formula; space group; functional; remark; result
Ag4Sn3Se8; R-3m; r2SCAN+rVV10; -; "maximum phonon frequency 237 cm-1; phonon band centre 117 cm-1; θ_D (from mean phonon frequency) 225 K; largest frequency gap in the phonon band structure 0 cm-1; phonon zero-point energy E_ZP 21.8 meV per atom; c_v at 298 K 0.255 kJ/(kg K)"
B19 TiPd; Pmma; r²SCAN; -; maximum phonon frequency 238 cm-1
Sr2SbH; P4/nmm; r2SCAN+rVV10; -; "maximum phonon frequency 992 cm-1; highest LO phonon frequency at Γ 992 cm-1; phonon band centre 288 cm-1; θ_D (from mean phonon frequency) 553 K; largest frequency gap in the phonon band structure 589 cm-1; phonon zero-point energy E_ZP 53.6 meV per atom"
magnesium tantalate (MgTa2O6); P42/mnm; r²SCAN; -; "maximum phonon frequency 891 cm-1; phonon band centre 380 cm-1; θ_D (from mean phonon frequency) 729 K; largest frequency gap in the phonon band structure 34 cm-1; phonon zero-point energy E_ZP 70.7 meV per atom; c_v at 298 K 0.346 kJ/(kg K)"
Ba2Pt3O8; R-3m; r²SCAN; -; "maximum phonon frequency 654 cm-1; highest LO phonon frequency at Γ 654 cm-1; phonon band centre 347 cm-1; θ_D (from mean phonon frequency) 666 K; largest frequency gap in the phonon band structure 27 cm-1; phonon zero-point energy E_ZP 64.5 meV per atom"
rhombohedral antimony triiodide; R-3; r2SCAN+rVV10; -; "maximum phonon frequency 180 cm-1; highest LO phonon frequency at Γ 180 cm-1; phonon band centre 77 cm-1; θ_D (from mean phonon frequency) 149 K; largest frequency gap in the phonon band structure 0 cm-1; phonon zero-point energy E_ZP 14.4 meV per atom"
YAuIn; P-62m; r²SCAN; -; "maximum phonon frequency 182 cm-1; phonon band centre 109 cm-1; θ_D (from mean phonon frequency) 208 K; largest frequency gap in the phonon band structure 0 cm-1; phonon zero-point energy E_ZP 20.2 meV per atom; c_v at 298 K 0.182 kJ/(kg K)"
LiTlHPO3; C2; r2SCAN+rVV10; -; "maximum phonon frequency 2354 cm-1; highest LO phonon frequency at Γ 2354 cm-1; phonon band centre 549 cm-1; θ_D (from mean phonon frequency) 1052 K; largest frequency gap in the phonon band structure 1193 cm-1; phonon zero-point energy E_ZP 102.0 meV per atom"
MgHg3Te4; I-42m; r2SCAN+rVV10; -; "maximum phonon frequency 259 cm-1; highest LO phonon frequency at Γ 259 cm-1; phonon band centre 103 cm-1; θ_D (from mean phonon frequency) 197 K; largest frequency gap in the phonon band structure 103 cm-1; phonon zero-point energy E_ZP 19.1 meV per atom"
strontium copper tetrasilicate (SrCuSi4O10); P4/ncc; r²SCAN; -; "maximum phonon frequency 1292 cm-1; phonon band centre 493 cm-1; θ_D (from mean phonon frequency) 945 K; largest frequency gap in the phonon band structure 180 cm-1; phonon zero-point energy E_ZP 91.6 meV per atom; c_v at 298 K 0.612 kJ/(kg K)"
La4RhO7; C2/m; r²SCAN; may be too low, without LO-TO splitting; maximum phonon frequency 586 cm-1
cryolite-type sodium yttrium chloride; -; r2SCAN+rVV10; -; "maximum phonon frequency 318 cm-1; highest LO phonon frequency at Γ 318 cm-1; phonon band centre 147 cm-1; θ_D (from mean phonon frequency) 281 K; largest frequency gap in the phonon band structure 0 cm-1; phonon zero-point energy E_ZP 27.3 meV per atom"
CaRh2Ge2; I4/mmm; r²SCAN; -; "maximum phonon frequency 269 cm-1; phonon band centre 177 cm-1; θ_D (from mean phonon frequency) 340 K; largest frequency gap in the phonon band structure 26 cm-1; phonon zero-point energy E_ZP 32.9 meV per atom; c_v at 298 K 0.298 kJ/(kg K)"
MgZn2BeO4; I-42m; r²SCAN; -; "maximum phonon frequency 805 cm-1; highest LO phonon frequency at Γ 805 cm-1; phonon band centre 408 cm-1; θ_D (from mean phonon frequency) 782 K; largest frequency gap in the phonon band structure 59 cm-1; phonon zero-point energy E_ZP 75.8 meV per atom"
Bi2NiInO6; Pc; r2SCAN+U; may be too low, without LO-TO splitting; maximum phonon frequency 565 cm-1
R-Nb2O5; C2/m; r²SCAN; -; "maximum phonon frequency 1011 cm-1; highest LO phonon frequency at Γ 988 cm-1; phonon band centre 380 cm-1; θ_D (from mean phonon frequency) 730 K; largest frequency gap in the phonon band structure 0 cm-1; phonon zero-point energy E_ZP 70.7 meV per atom"